{"formula": "cubic Cs2 H6 K1 Rh1", "sg": "Fm3̄m", "xc": "vdW-DF2", "electron effective mass [mₑ]": 0.72}
{"formula": "YGe2NbO8", "sg": "I-4m2", "xc": "v2-sregTM", "electron effective mass [mₑ]": 2.10}
{"formula": "tetragonal Ca2 O5 Sc2", "sg": "P4/mmm", "xc": "r²SCAN", "electron effective mass [mₑ]": 0.78}
{"formula": "rock-salt sodium bromide", "sg": "Fm3̄m", "xc": "r²SCAN", "electron effective mass [mₑ]": 0.33}
{"formula": "orthorhombic O1 P1 Sc1 Sr1", "sg": "Pmc2₁", "xc": "LDA", "remark": "doubtful", "electron effective mass [mₑ]": 0.88}
{"formula": "triclinic Ge1 Mg1 S1 Se3 Zn1", "sg": "P1", "xc": "r²SCAN", "electron effective mass [mₑ]": 0.25}
{"formula": "rhombohedral ordered Mg₀.₂Cd₀.₈S", "sg": "R3m", "xc": "r²SCAN", "electron effective mass [mₑ]": 0.18}
{"formula": "Ba6SeSTe4", "sg": "C2/m", "xc": "PBEsol", "remark": "doubtful", "electron effective mass [mₑ]": 0.37}
{"formula": "Cd4STe3", "sg": "Pmn21", "xc": "HISS", "electron effective mass [mₑ]": 0.13}
{"formula": "Cs2MgC2O6", "sg": "R-3m", "xc": "EV93", "electron effective mass [mₑ]": 0.77}
{"formula": "KAlH2", "sg": "Cmcm", "xc": "PBEsol", "electron effective mass [mₑ]": 0.28}
{"formula": "orthorhombic ordered In₀.₂Ga₀.₂Al₀.₆Sb", "sg": "Imm2", "xc": "r²SCAN", "electron effective mass [mₑ]": 0.10}
{"formula": "Al3GaAs2Sb2", "sg": "C2", "xc": "PBEsol", "electron effective mass [mₑ]": 0.16}
{"formula": "monoclinic Ag2 S3 Te1 Ti1 Zn1", "sg": "Cm", "xc": "HSE06", "electron effective mass [mₑ]": 1.22}
{"formula": "tetragonal As2 Ba2 Ca2 O1", "sg": "I4/mmm", "xc": "r²SCAN", "electron effective mass [mₑ]": 0.24}
{"formula": "cubic Ba2 O6 Pd1 Ti1", "sg": "Fm3̄m", "xc": "rSCAN", "remark": "doubtful", "electron effective mass [mₑ]": 0.35}
{"formula": "rhombohedral K1 Lu2 Nb1 O6", "sg": "R3", "xc": "HSE03+SOC", "remark": "doubtful", "electron effective mass [mₑ]": 3.68}
{"formula": "hexagonal B1 Ba1 Ca1 F1 O3", "sg": "P6̄", "xc": "PBEsol", "electron effective mass [mₑ]": 0.51}
{"formula": "monoclinic ordered Sr₀.₅Ca₀.₅Se₂", "sg": "P2/c", "xc": "r²SCAN", "electron effective mass [mₑ]": 0.53}
{"formula": "monoclinic ordered Ba₀.₅Sr₀.₂₅Ca₀.₂₅S", "sg": "P2/m", "xc": "LDA (VWN)", "remark": "doubtful", "electron effective mass [mₑ]": 0.43}
{"formula": "Sr2Sn", "sg": "Fm-3m", "xc": "LDA", "electron effective mass [mₑ]": 0.52}
{"formula": "monoclinic Al1 Au1 Cd1 Te3", "sg": "Cm", "xc": "HISS", "electron effective mass [mₑ]": 0.11}
{"formula": "rhombohedral Hg2 Pb3 Se5", "sg": "R3m", "xc": "r²SCAN+rVV10", "electron effective mass [mₑ]": 0.16}
{"formula": "triclinic Al1 Ga3 In2 Sb6", "sg": "P1", "xc": "r²SCAN", "electron effective mass [mₑ]": 0.03}
{"formula": "orthorhombic Se4 Sn1 Sr3", "sg": "Cmmm", "xc": "r²SCAN", "electron effective mass [mₑ]": 0.31}
{"formula": "orthorhombic O3 Sr2 Zn1", "sg": "Immm", "xc": "r²SCAN", "electron effective mass [mₑ]": 0.35}
{"formula": "InAl5As4P2", "sg": "P3m1", "xc": "HSE06", "electron effective mass [mₑ]": 0.40}
{"formula": "rhombohedral As2 Na4 Zn1", "sg": "R3̄m", "xc": "r²SCAN", "electron effective mass [mₑ]": 0.19}
{"formula": "tetragonal Mg1 N4 W1 Zn2", "sg": "I4̄2m", "xc": "r²SCAN", "electron effective mass [mₑ]": 0.65}
{"formula": "InSnI3", "sg": "C2/m", "xc": "PBEsol", "electron effective mass [mₑ]": 0.31}
{"formula": "monoclinic Ag1 Ge1 In1 S2 Te2", "sg": "C2", "xc": "MS-B86bl", "electron effective mass [mₑ]": 0.19}
{"formula": "trigonal F6 K1 Pt1 Rb1", "sg": "P312", "xc": "r²SCAN", "remark": "doubtful", "electron effective mass [mₑ]": 6.69}